Computed values

Calculations on Zn$_{2}$MgS$_{3}$ [P31m] with DFT-r2SCAN yield a cell parameter a of 6.711 angstrom and a c-axis length of 6.325 angstrom. With r2SCAN+D3(BJ), we obtain for Sn2S3Te [P3m1] a cell parameter a of 3.758 angstrom and a c-axis length of 12.37 angstrom. Calculations on Hf at the Cu position in stannite SnZnCu$_{2}$Se$_{4}$ (1/8 substitution) with DFT-r2SCAN yield a cell parameter a of 5.791 angstrom, a c-axis length of 11.53 angstrom, an average bond length at the dopant site (4 nearest neighbors) of 2.536 angstrom and a lattice volume change on a per-atom basis of 4.538 %. With DFT-r2SCAN, we obtain for NiNaSO$_{4}$F [C2/c] (remark: not the ground state) a cell parameter a of 6.581 angstrom, a lattice parameter b of 8.524 angstrom and a c-axis length of 7.079 angstrom. With DFT-PBEsol, we obtain for Cd at the Ga position in GaGd$_{3}$O [C222] (1/6 substitution) a cell parameter a of 6.661 angstrom, a lattice parameter b of 6.662 angstrom, a c-axis length of 4.710 angstrom, an average bond length at the dopant site (12 nearest neighbors) of 3.359 angstrom and a lattice volume change on a per-atom basis of 0.844 %. Calculations on Zn at the Ru position in Al$_{2}$Ru [Fddd] (1/8 substitution) with DFT-r2SCAN yield a cell parameter a of 4.699 angstrom, a lattice parameter b of 8.013 angstrom, a c-axis length of 8.895 angstrom, an average bond length at the dopant site (10 nearest neighbors) of 2.680 angstrom and a lattice volume change on a per-atom basis of 1.544 %. Calculations on Br substituting for S (site 5 of 7) in Zr2Sn2S7Se [P3m1] (3.57% Br) with r2SCAN+D3(BJ) yield a cell parameter a of 3.686 angstrom, a c-axis length of 23.82 angstrom, an average bond length at the dopant site (3 nearest neighbors) of 2.804 angstrom and a lattice volume change on a per-atom basis of 0.385 %. With DFT-PBEsol, we obtain for Sr2MgSb2 [Cmc21] a cell parameter a of 4.754 angstrom, a lattice parameter b of 17.71 angstrom, a c-axis length of 7.869 angstrom, a crystallographic density D$_{x}$ of 4.441 g/cm³, an average nearest-neighbor distance ⟨d$_{NN}$⟩ of 3.033 angstrom and an avg. distance from Mg to its 4 NNs of 2.904 angstrom. With DFT-r2SCAN, we obtain for GaSc$_{4}$GeC$_{2}$ [P$\bar{6}$m2] a cell parameter a of 3.308 angstrom, a c-axis length of 14.32 angstrom, a crystallographic density D$_{x}$ of 4.236 g/cm³, an average nearest-neighbor distance ⟨d$_{NN}$⟩ of 2.461 angstrom and a smallest interatomic separation of 2.270 angstrom. Calculations on MnLiKCl$_{6}$ [P312] with DFT-r2SCAN yield a cell parameter a of 6.300 angstrom and a c-axis length of 6.863 angstrom. With DFT-PBEsol, we obtain for S substituting for O in PbO2 [Pnnm] (1 in 16) a cell parameter a of 5.017 angstrom, a lattice parameter b of 5.127 angstrom, a c-axis length of 3.435 angstrom, an average bond length at the dopant site (3 nearest neighbors) of 2.532 angstrom and a lattice volume change on a per-atom basis of 3.807 %. Calculations on ReMo$_{4}$S$_{5}$Se$_{5}$ [P1] with r2SCAN+D3(BJ) yield a cell parameter a of 3.260 angstrom, a lattice parameter b of 6.584 angstrom and a c-axis length of 14.05 angstrom.